| crystal | symmetry | system | functional | remark | result |
|---|---|---|---|---|---|
| wurtzite CdS | P6_3mc | phosphorus on the sulfur site (P_S) | r2SCAN+rVV10 with HSE06 band edges | further charges may be stable | unpaired electrons (charge +3) 0.00; unpaired electrons (charge 0) 1; unpaired electrons (charge -1) 0.00 |
| LaNi0.75Fe0.25O3 | R-3c | random solid solution | r2SCAN+U | One of its two starts of the spins gave no result, and may have been far lower, so its energies are only upper limits | volume 11.6 Å³/atom |
| chalcopyrite CuGaSe2 | I-42d | Se on Ga's site | HSE06 | - | emission width at 300 K (electron capture at charge 0) 0.30 eV |
| BaSr2TiO5(012) slab | Immm | terminated by Sr over BaTiO5, from the bulk band edges | HSE06 | - | electron affinity 0.78 eV |